Simulation summary

Formula & Case & Functional & Remark & Result \\
\hline
bare Mo(110) & reaction [C2H5O]* + Mo(CO)6 → [C2H5O]Mo(CO)5* + CO at a full inhibitor layer of ethanol (bound by EtOH → C2H5O* + ½ H2; 5.9 per nm²), 1.54 nm² cell, gas at 10 Pa & transition-state theory on rev-vdW-DF2//r2SCAN+rVV10 & not checked against measurements; from a constrained structure, not a true saddle; the top may be a constrained point on the way into the layer; with estimated vibrations & kB T² d ln k/dT for the reaction from the adsorbed state at 250 °C 2.01 eV; log10(k/s⁻¹) from the adsorbed state at 250 °C -10.0; decadic logarithm of the reverse reaction rate constant, k in s⁻¹, at 250 °C -9.6; log10 of the reaction probability at 250 °C -24.0 \\
bare Cu(111) & reaction HfCp(NMe2)3 → C11H22HfN3* + H* (by C-H scission; HfCp(NMe2)3 = (cyclopentadienyl)tris(dimethylamido)hafnium) at a full inhibitor layer of pyrrole (bound by pyrrole → C4H4N* + ½ H2; 4.0 per nm²), less one molecule per cell,, 1.48 nm² cell, gas at 10 Pa & transition-state theory on rev-vdW-DF2//r2SCAN+rVV10 & not checked against measurements; with estimated vibrations & kB T² d ln k/dT for the reaction from the adsorbed state at 250 °C 0.52 eV; log10(k/s⁻¹) from the adsorbed state at 250 °C 7.7; log10 of the reaction probability at 250 °C -3.3 \\
amorphous HfO2 surface with an OH density of 6.7 nm⁻² & reaction [C2H5O]* + HfI4 → I* + [C2H5O]HfI3 at a full inhibitor layer of ethanol (bound by EtOH + OH* → C2H5O* + H2O; 5.9 per nm²), less one molecule per cell,, lateral cell area 1.19 nm², under 10 Pa of gas & transition-state theory on rev-vdW-DF2//r2SCAN+rVV10 & not checked against measurements; a lower path may exist; from a constrained structure, not a true saddle; one patch of a glass that a learned potential made; the top may be a constrained point on the way into the layer; with estimated vibrations & kB T² d ln k/dT for the reaction from the adsorbed state at 250 °C 0.72 eV; log10(k/s⁻¹) from the adsorbed state at 250 °C 5.1; log10 of the reaction probability at 250 °C -7.2 \\
a-Si3N4 slab terminated by NH2 (4.3 nm⁻²) and NH (4.3 nm⁻²) & reaction Ru(dmbd)(CO)3 → Ru(dmbd)(CO)2* + CO (Ru(dmbd)(CO)3 = tricarbonyl(2,3-dimethylbutadiene)ruthenium) at a full inhibitor layer of butanal (bound by butanal → C4H8O*; 0.9 per nm²), lateral cell area 1.16 nm², under 10 Pa of gas & transition-state theory on optB88-vdW//r2SCAN+rVV10 & not checked against measurements; from a constrained structure, not a true saddle; its edge-sharing tetrahedra may be unusually reactive; one patch of a glass that a learned potential made; the constraint may raise the top; the slab has a lower form; the true top may be higher; with estimated vibrations & kB T² d ln k/dT for the reaction from the adsorbed state at 250 °C 1.85 eV; log10(k/s⁻¹) from the adsorbed state at 250 °C -3.7; log10 of the reaction probability at 250 °C -14.2 \\